## Pd2Cl5F3 (space group Cm)
r2SCAN meta-GGA results
⟨dNN⟩ for F: 1.930 angstrom
⟨dNN⟩ for Cl: 2.289 angstrom